Calculated properties

## Nb on Mo's site beside N on S's site in free-standing monolayer 2H-MoS2
r2SCAN+rVV10 results
remark: not checked against measurements
E_bind (> 0 is attractive) for neutral defects: 0.42 eV

## α-Al2O3 [R-3c, No. 167], nearest-neighbor C_Al–V_Al pair, charge 0, spin 1, about C1 symmetry, nucleus: O with 3 Al at 1.87 to 1.94 Å, 5.09 Å from the atom with the most spin
DD-PBE0 on HSE06 geometries results
remark: the ground state is unsure
a_iso(¹⁷O): -28.9 MHz
¹⁷O dipolar hyperfine coupling T (A∥ = a_iso + 2T): -63.7 MHz
nuclear quadrupole coupling constant of ¹⁷O: -13.9 MHz
Voronoi atomic spin population ρ: 0.824 electrons